DFT results

one Zn atom filling a single Si vacancy 4.9 Å beneath the Ni/Si-terminated (111) facet of NiSi (indices refer to a cell with b < a < c) was studied in r²SCAN+rVV10 on rescaled rev-vdW-DF2 geometries (remark: the same calculation in rev-vdW-DF2 missed its lab check on pure metals), where its ΔE$_{sub}$ (Zn from Zn(s), Si to Si(s)) equals 0.65 eV.
one Ni atom replacing one Si atom 4.6 Å under the Si-terminated (111) face of NiSi$_2$ was studied in r²SCAN+rVV10 on rescaled rev-vdW-DF2 geometries (remark: the same calculation in rev-vdW-DF2 missed its lab check on pure metals), where its substitution energy E$_{sub}$ (Ni from FM bulk Ni, Si to bulk Si) equals -0.34 eV.